Simulation summary

Compound, Space group, Case, Method, Result
Li8As2Te, "R-3m, #166", temperature: 300, Boltzmann equation in r²SCAN, "mean width of the phonons, as a share of their frequency, at 300 K by the Boltzmann equation in r2SCAN 8.05 %"
Hf7ZrO16, P-1, -, Boltzmann equation in r²SCAN, "mean width of the phonons, as a share of their frequency, at 300 K by the Boltzmann equation in r2SCAN 1.43 %"
rocksalt PbS, -, -, Boltzmann equation in r²SCAN, "mean width of the phonons, as a share of their frequency, at 300 K by the Boltzmann equation in r2SCAN 14.06 %"
SnVO4, "I41md, #109", temperature: 300, Boltzmann equation in r²SCAN, "mean width of the phonons, as a share of their frequency, at 300 K by the Boltzmann equation in r2SCAN 7.38 %; share of the lattice thermal conductivity that is tunnelling between modes at 300 K by the Boltzmann equation in r2SCAN 30.11 %"